{"compound": "Ag₁₁NaSb₄O₁₆", "space_group": "P2", "method": "PBEsol+D3(BJ)", "remark": "doubtful: it includes the strain energy of another functional's geometry", "Ag₃SbO₄–Na₃SbO₄ mixing energy (P4122 endmembers as reference) [meV atom⁻¹]": -0.320}